r2SCAN+U run on Fe2 Mg1 O8 P2 [No. 1] finished: formation energy from the elements = -2.4 eV per atom
r2SCAN+U run on F6 Fr2 Pu1 [No. 164] finished: formation energy from the elements = -3.5 eV per atom
r2SCAN run on Nb3O7F [Pnma] finished: formation energy from the elements = -2.9 eV per atom
r2SCAN+rVV10 run on Br7 Ca2 Cs1 Li2 [No. 139] finished: formation energy from the elements = -2.1 eV per atom